Computed values

| crystal | symmetry | functional | remark | formation energy per atom [eV per atom] |
|---|---|---|---|---|
| Co₂TaSc₂ | No. 65 | DFT (PBEsol) | - | -0.2 |
| WPt4 | I4/m | SevenNet-l3i5 (machine-learned potential) | - | -0.3 |
| PbSnCd₂P₃As | No. 1 | DFT (r2SCAN) | - | -0.1 |
| Ru₄TiGe₃ | No. 139 | optB88-vdW | doubtful: it includes the strain energy of another functional's geometry | -0.4 |
| AuFe₂Zr₃ | No. 123 | DFT (PBEsol) | - | -0.3 |
| ZnLaCa | No. 107 | PBEsol+D3 | doubtful: it includes the strain energy of another functional's geometry | -0.1 |
| MoHf₄ | No. 12 | rev-vdW-DF2 | doubtful: it includes the strain energy of another functional's geometry | 0.0 |
| Nb₂SrBaO₆ | No. 225 | DFT (r2SCAN) | - | -3.2 |
| Zr6RuRh | I4/mmm | OFR2 | doubtful: it includes the strain energy of another functional's geometry | -0.3 |
| Ag7Pt | C2/m | SevenNet-0 (machine-learned potential) | - | 0.0 |
| mitrofanovite Pt3Te4 | R-3m | r²SCAN+rVV10 | doubtful: two programs disagree under rev-vdW-DF2 | -0.4 |
| Pb₂Cd₂S₂SeTe | No. 38 | DFT (r2SCAN) | - | -0.5 |
| Ti₇Ag | No. 225 | DFT (r2SCAN) | - | 0.1 |
| Ti₅Sc₃N₈ | No. 166 | AM05 | doubtful: it includes the strain energy of another functional's geometry | -1.9 |
| LaAsS₄ | No. 88 | DFT (PBEsol) | - | -0.8 |
| BiTaTi₂Zr₄ | No. 38 | SOGGA11 | doubtful: it includes the strain energy of another functional's geometry | -0.1 |
| NiCs₂BrCl₅ | No. 107 | PET-OMat-S (machine-learned potential) | - | -1.3 |
| SrHfPb2O6 | P4mm | DFT (PBEsol) | - | -2.1 |
| ScHg₂RbTe₄ | No. 23 | DFT (LDA) | - | -0.6 |
| Zn₂Rh₃Ba | No. 191 | r²SCAN+SOC | - | -0.3 |
| AlGeNO₂ | No. 74 | TM | - | -1.3 |
| W₆Hf₇O₃₀ | No. 143 | DFT (LDA) | - | -3.1 |
| HfAg₂BeS₄ | No. 121 | PET-MAD-S 1.6 (machine-learned potential) | - | -0.9 |
| Sn₂Ba₄Sb₅ | No. 10 | PET-OMat-S (machine-learned potential) | - | -0.7 |